DFT results

intermetallic Li₂PtAl (F-43m, cubic), (110) facet, d_slab = 8.5 Å by r²SCAN+SOC => mean density of states in a window of roughly ±0.2 eV centred on EF 0.335 states/eV per atom
intermetallic ScIr₂Ga₇ (Fmmm, orthorhombic) by r²SCAN+SOC => mean density of states in a window of roughly ±0.4 eV centred on EF 0.394 states/eV per atom
BaTiO3 (Amm2), Cd substituting for Ti, 1 in 8 by HSEsol (remark: doubtful: the moment doesn't fit the electron count, so bands are partly filled on this k-mesh) => calculated largest energy gap near the Fermi level 3.204 eV, calculated HOMO-LUMO gap 0.000 eV, net spin magnetisation per cell 1.5 μ_B, largest single-site spin moment (m_max) 0.117 μ_B [experiment: undoped BaTiO3 (tetragonal, P4mm): band gap = 3.3 eV]
HfZrAsP (P-6m2), Se substituting for P, 1 in 8 by HSE06 hybrid DFT => mean density of states in a window of roughly ±0.4 eV centred on EF 0.241 states/eV per atom
intermetallic Ca₂Pt₄AuSn₃ (C222, orthorhombic), tin-site zinc (5-fold site), 1-in-9 replacement by HSE06 hybrid DFT => mean density of states in a window of roughly ±0.4 eV centred on EF 0.338 states/eV per atom
Cu2TeSe3 (Cc) by HSE12 => electron effective mass 0.45 mₑ
intermetallic Ta₃Mo₅ (R3m, rhombohedral), neutral tantalum antisite on the molybdenum site (site 1 of 5), 32-atom host supercell, Ta-rich regime by DFT-LDA (remark: doubtful: it includes the strain energy of another functional's geometry) => defect formation enthalpy ΔHf -0.7 eV
indium gallium telluride InGaTe₂ (I4/mcm, tetragonal), (101) facet, d_slab = 13.0 Å by MGGAC => calculated Eg (direct) 0.472 eV
RuB (P63/mmc), (10-10) surface, 9.8 Å film by vdW-DF-C09 => mean density of states in a window of roughly ±0.2 eV centred on EF 0.420 states/eV per atom
strontium chromium nickel phosphide SrCrNiP₂ (I-4m2, tetragonal) by GGA-PBEsol => volume 17 Å^3/atom
L12 MnNi3 (Pm-3m), W substituting for Mn, 1 in 8 by AM05 (remark: doubtful: it includes the strain energy of another functional's geometry) => substitution energy E_sub -0.3 eV
intermetallic FeCoPd₂ (I4/mmm, tetragonal) by HSE06 hybrid DFT => calculated bandgap 0.0 eV
Hf₃GeO₈ (P2/m, monoclinic), neutral vacancy on the hafnium sublattice (site 1 of 2), 24-atom cell, chemical potentials of the pure elements by GGA-PBEsol => defect formation enthalpy ΔHf 16.9 eV
potassium tin hydride KSnH (P-1, triclinic), tin-site arsenic, 1-in-12 replacement by HSE06 hybrid DFT => calculated largest energy gap near the Fermi level 0.479 eV, calculated HOMO-LUMO gap 0.000 eV
zinc metasilicate (Pnc2, orthorhombic), (010) facet, d_slab = 7.2 Å by r²SCAN+D3(BJ)-ATM => surface energy per unit area 0.9 J m⁻²
lanthanum zirconium oxide (Fd-3m, cubic), oxygen-site arsenic (next to 4 La), 1-in-28 replacement by GGA-PBEsol => net spin magnetisation per cell 1 μ_B, largest single-site spin moment (m_max) 0.425 μ_B
PtNi2Cu5 (I4/mmm) by DFT-LDA => calculated bandgap 0.0 eV
B2 RuTi, ruthenium-site indium, 1-in-16 replacement by r²SCAN+SOC => mean density of states in a window of roughly ±0.4 eV centred on EF 0.325 states/eV per atom
intermetallic TaNb₃Mo (P-1, triclinic), tantalum-site vanadium, 1-in-6 replacement by GGA-PBEsol => mean density of states in a window of roughly ±0.4 eV centred on EF 1.109 states/eV per atom
K₂B₂ZrO₆ (R-3m, rhombohedral), potassium-site strontium, 1-in-8 replacement by r²SCAN+D3(BJ)-ATM => net spin magnetisation per cell 0.929 μ_B, largest single-site spin moment (m_max) 0.329 μ_B
Al₂Ga₈N₄As₅P (Pm, monoclinic) by HSE06 hybrid DFT (remark: doubtful: it includes the strain energy of another functional's geometry) => E_mix (ref. Ga₄AlN₂P₃ and Ga₄AlN₂As₃, both R3m) 3.572 meV per atom
zirconium tungsten titanium carbide Zr₂WTi₂C₅ (R3m, rhombohedral), carbon-site boron (next to 3 Ti and 3 W), 1-in-20 replacement by GGA-PBEsol => mean density of states in a window of roughly ±0.4 eV centred on EF 0.252 states/eV per atom
HfSn2GeO8 (Immm), (001) surface, 10.0 Å film by r2SCAN meta-GGA => valence band maximum below the vacuum level 7.2 eV
Al₃N₂As (P6₃mc, hexagonal) by DFT-LDA => mean density of states in a window of roughly ±0.4 eV centred on EF 0.127 states/eV per atom
SnSiO₄ (Cmmm, orthorhombic), silicon-site bismuth, 1-in-4 replacement by DD-r²SCANH (remark: doubtful: the run may have ended in a false, metastable or unconverged electronic or spin state) => calculated largest energy gap near the Fermi level 1.986 eV, calculated HOMO-LUMO gap 0.000 eV, net spin magnetisation per cell 0.000 μ_B, largest single-site spin moment (m_max) 0.000 μ_B
intermetallic V₄W₅ (C2/m, monoclinic), (001) facet, d_slab = 19.5 Å by r2SCAN meta-GGA => surface energy per unit area 3.8 J m⁻²
NbSiSe (P4/nmm, tetragonal), ultrathin sheet, number of layers: 2 by r²SCAN+D3(BJ) => average distance from each atom to its closest neighbor 2.584 Å, thickness d from the bottommost to the topmost atom 15.81 Å, mean spacing of neighbouring layers 9.370 Å
MnAc₂O₂Se₂ (P-1, triclinic), neutral vacancy on the oxygen sublattice, supercell of 28 atoms by HSE06 hybrid DFT (remark: doubtful: a label or description may not fit the structure that was computed) => mean outward relaxation of the nearest neighbours around the defect -0.103 Å
dilithium tungstate(IV), (001) facet, d_slab = 12.5 Å by r²SCAN+D3(BJ) => valence band maximum below the vacuum level 7.5 eV
scandium disilicide (C2/c, monoclinic), scandium-site tungsten, 1-in-16 replacement by HSE06 hybrid DFT => substitution energy E_sub 1.1 eV
MgCu3Ga2 (P63/mmc), Cd substituting for Mg, 1 in 6 by r2SCAN meta-GGA => mean density of states in a window of roughly ±0.4 eV centred on EF 0.278 states/eV per atom
hafnium aluminum phosphide Hf₃AlP (Cmcm, orthorhombic) by HSE06 hybrid DFT => calculated bandgap 0.0 eV